Computed values

We ran r²SCAN+rVV10 on ZrTiTe4 [P2/m] (remark: metallic, and in good metals electrons carry most of the heat) and found that its charge-carrier thermal conductivity LσT at room temperature calculated with r²SCAN is 4.8 W m⁻¹ K⁻¹, its B/G is 1.44, its longitudinal acoustic velocity is 3.00 km s⁻¹, its transverse sound velocity is 1.80 km s⁻¹, its Debye velocity is 1.99 km s⁻¹, its θ_Debye is 193 K and its amorphous limit of the lattice thermal conductivity is 0.39 W m⁻¹ K⁻¹. We ran r²SCAN+U+rVV10 on Rb3Ti2Br9 [Cmc21] and found that its Curie–Weiss θ is 6.5 K. When Sr2CaInO [P4/mmm] is calculated with r²SCAN+rVV10, the ε′(633 nm) is 5.9 and the ε_2 at 633 nm is 8.8. When EuTl3 [Pm-3m] is calculated with DFT-r2SCAN, the avg. Bader charge (Eu) is 1.24 e and the avg. Bader charge (Tl) is -0.41 e. We ran r²SCAN+U shifted to the HSE06 gap on CeFe(PO4)2 [P-3] and found that its ordinary index n_o at 589 nm (E ⊥ c) is 1.82 and its refractive index n_c at 589 nm is 1.87. We ran r²SCAN+U on Li2MnIrO6 [C2] and found that its absolute local spin moment on Mn including SOC is 2.58 μ_B, its absolute local spin moment on Ir including SOC is 1.01 μ_B and its absolute local spin moment on O including SOC is 0.19 μ_B. When CsRbRuO4 [P2_1/m] is calculated with DFT-r2SCAN, the V_zz(Cs) is 2.47 ×10²¹ V/m², the EFG asymmetry (Cs) is 0.52, the Cs quadrupolar coupling magnitude is 0.205 MHz, the highest Cs NQR frequency is 0.043 MHz, the V_zz(Rb) is -4.80 ×10²¹ V/m² and the EFG asymmetry (Rb) is 0.46. When YWO4 [C2] is calculated with r²SCAN+U, the stiffness matrix element C44 is 61.5 GPa, the stiffness matrix element C55 is 90.4 GPa, the stiffness matrix element C66 is 73.7 GPa, the stiffness matrix element C15 is -4.2 GPa, the stiffness matrix element C25 is -9.8 GPa and the stiffness matrix element C35 is -17.2 GPa.